Calculated properties

At the r2SCAN+rVV10 level, the reaction [C6H5FN]* + Ru(tmm)(CO)3 → [C6H5FN]Ru(tmm)(CO)2* + CO (Ru(tmm)(CO)3 = tricarbonyl(trimethylenemethane)ruthenium) at a full inhibitor layer of FC6H4NH2 (bound by FC6H4NH2 → C6H5NF* + ½ H2; 2.5 per nm²) on bare Ru(0001) surface (1.57 nm² of surface per supercell) (remark: not checked against measurements) shows a reaction energy before product desorption, relative to the separated reactants of -1.32 eV and a reaction energy between isolated reactants and isolated products of 0.68 eV.
At the r2SCAN+rVV10 level, the reaction O-H* + Hf(NMe2)4 → O-Hf(NMe2)3* + HNMe2 (Hf(NMe2)4 = tetrakis(dimethylamido)hafnium) on aminated monoclinic HfO2(001), with 3.8 bridging NH2 and 3.8 bridging OH per nm² (1.06 nm² cell) (remark: this method missed its lab check on barriers; a lower path may exist; crowded by its periodic images; the slab has a lower form) shows an E_TS − E_IS, with the adsorbed state as initial state (IS) of 0.26 eV and an E_TS relative to the separated reactants of -1.28 eV.
According to rev-vdW-DF2//r2SCAN+rVV10, the reaction O-H* + MoCl5 → O-MoCl4* + HCl at a full inhibitor layer of bis(dimethylamino)dimethylsilane (bound by SiMe2(NMe2)2 + H* → SiC4H12N* + C2H7N; 2.0 per nm²) on β-Si3N4(0001) with 6.0 OH and 6.0 NH per nm² (1.50 nm² cell) (remark: not checked against measurements; the slab has a lower form) has an E_TS relative to the separated reactants of 1.91 eV, an E_TS − E_IS, with the adsorbed state as initial state (IS) of 2.52 eV, a shift of the transition-state energy by the inhibitor, inhibited less uninhibited surface, each at its best site of 1.70 eV and a reaction energy between isolated reactants and isolated products of 1.36 eV.
At the optB88-vdW//r2SCAN+rVV10 level, the reaction O-H* + HfCl4 → O-HfCl3* + HCl at a full inhibitor layer of 3-hexyne (bound by hexyne + H* → C6H11*; 3.1 per nm²) on O-terminated TiN(111) with 1 ML O on the sites of the next N layer and H on 1/3 of the O atoms (1.62 nm² of surface per supercell) (remark: not checked against measurements; from a constrained structure, not a true saddle; the true top may be higher) shows an E_TS relative to the separated reactants of 1.18 eV, an E_TS − E_IS, with the adsorbed state as initial state (IS) of 1.74 eV and a shift of the transition-state energy by the inhibitor, inhibited less uninhibited surface, each at its best site of 2.25 eV.
At the rev-vdW-DF2//r2SCAN+rVV10 level, the reaction Ru(EtCp)(NC4H4) → Ru(NC4H4)* + EtCp* (Ru(EtCp)(NC4H4) = (ethylcyclopentadienyl)(pyrrolyl)ruthenium) on bare Pt(111) (1.07 nm² cell) (remark: r2SCAN+rVV10 missed its lab check on barriers; a lower, reacted state exists; crowded by its periodic images; its electronic state is in doubt) shows an E_TS − E_IS, with the adsorbed state as initial state (IS) of 0.99 eV.
At the rev-vdW-DF2//r2SCAN+rVV10 level, bis(N,N'-diisopropylacetamidinato)manganese adsorbed on a full inhibitor layer of (dimethylamino)trimethylsilane (bound by SiMe3(NMe2) + H* → SiC3H9* + C2H7N; 2.8 per nm²), less one molecule per cell, on a-SiO2 slab with 4.1 surface OH per nm² (1.45 nm² of surface per supercell) (remark: not checked against measurements; crowded by its periodic images; one patch of a glass that a learned potential made; the slab has a lower form) shows an E_ads of the molecule (negative = bound) of -0.81 eV.
At the transition-state theory on optB88-vdW//r2SCAN+rVV10 level, (1-ethyl-1,4-cyclohexadiene)(ethylbenzene)ruthenium adsorbed on a full inhibitor layer of aniline (bound by aniline → C6H6N* + ½ H2; 5.4 per nm²) on bare Cu(111) (1.48 nm² cell) (remark: not checked against measurements; with estimated vibrations) shows a log10 of the rate constant for non-dissociative desorption in s⁻¹ at 150 °C of 9.4, a log10 of the rate constant for non-dissociative desorption in s⁻¹ at 250 °C of 11.3 and a log10 of the rate constant for non-dissociative desorption in s⁻¹ at 350 °C of 12.5.
According to transition-state theory on optB88-vdW//r2SCAN+rVV10, the reaction Ru(EtCp)2 → Ru(EtCp)* + EtCp* (Ru(EtCp)2 = bis(ethylcyclopentadienyl)ruthenium) at a full inhibitor layer of butanethiol (bound by BuSH → C4H9S* + ½ H2; 6.1 per nm²) on bare W(110) surface (lateral cell area 1.48 nm², under 10 Pa of gas) (remark: not checked against measurements; from a constrained structure, not a true saddle; the final products' energy is unknown; the inhibitors move aside, over an unknown barrier; with estimated vibrations) has a log₁₀ of the net reaction rate per surface site (s⁻¹) at 150 °C, side reactions ignored of -122.1, a log₁₀ of the net reaction rate per surface site (s⁻¹) at 250 °C, side reactions ignored of -99.1 and a log₁₀ of the net reaction rate per surface site (s⁻¹) at 350 °C, side reactions ignored of -83.5.